Benchmark for orthorhombic CuSe

### Formation energy
| source | value | notes |
|---|---|---|
| PBEsol | -0.111 eV/atom | calculated |
| r2SCAN+rVV10 | -0.17 eV/atom | calculated |
| r2SCAN+D3(BJ) | -0.164 eV/atom | calculated |
| PBE | -0.128 eV/atom | calculated |
| PBE+D3(BJ) | -0.071 eV/atom | calculated |
| rev-vdW-DF2 | -0.119 eV/atom | calculated |
| r2SCAN | -0.189 eV/atom | calculated |
| MACE-MPA-0 (machine-learned potential) | -0.146 eV/atom | calculated |
| experiment | -36.8 kJ/mol, or -0.1907 eV/atom | formation enthalpy, β, 298 K |